Simulation summary

[HSE06 hybrid DFT] skutterudite Ru₄SrSb₁₂, As(Sb) defect, 1 in 24: substitutional energy = 0.06 eV
[r2SCAN+rVV10] CaSnO3 (space group R-3), Co substituting for Ca, 1 in 8: substitutional energy = 5.20 eV
[DFT (PBEsol)] monoclinic Y₈Sb₃Te₄ (space group No. 12), Se(Te) defect (site 3 of 3), 1 in 8: substitutional energy = -0.91 eV
[r2SCAN+rVV10] tetragonal GaCoV₂ (space group No. 123), Ru(Co) defect, 1 in 8 (remark: doubtful: it includes the strain energy of another functional's geometry): substitutional energy = -1.88 eV
[HSE06 hybrid DFT] tetragonal Pd₆TiSc (space group No. 123), Au(Pd) defect (next to 8 Pd and 4 Ti), 1 in 24 (remark: doubtful): substitutional energy = 0.09 eV
[DFT (PBEsol)] cubic AlSr₃O (space group No. 221), Cl(O) defect, 1 in 8: substitutional energy = 2.53 eV
[MS0] CaMg6Y (space group P4/mmm), Zn substituting for Mg (site 1 of 2), 1 in 24 (remark: doubtful: it includes the strain energy of another functional's geometry): substitutional energy = -0.07 eV
[PET-OMat-S (machine-learned potential)] SnPt4S10 (space group P-1), Rh substituting for Pt (site 2 of 2), 1 in 8 (remark: doubtful: it includes the strain energy of another functional's geometry): substitutional energy = 0.12 eV